Computed values

## V4ZnC2Sb [P-6m2]
r2SCAN meta-GGA results
ρ: 6.774 g/cc
avg. NN distance rNN: 2.216 Å
length of lattice vector a: 3.059 Å
lattice parameter c: 12.55 Å
mean bond length between the Zn site and its 12 nearest neighbours: 2.905 Å

## KLaSnF6 [P3]
r2SCAN meta-GGA results
incompressibility: 50 GPa

## CaZnCl4 [I41/a]
DFT (PBEsol) results
average high-frequency dielectric constant: 3.479
polarization-averaged long-wavelength refractive index: 1.865
linear birefringence (e-ray index minus o-ray index): -0.037

## MoAl2 [Cmcm]
DFT (PBEsol) results
remark: doubtful
orientationally averaged unscreened plasma frequency: 1.953 eV
product of resistivity and electron mean free path, averaged over directions: 34.68 10⁻¹⁶ Ω m²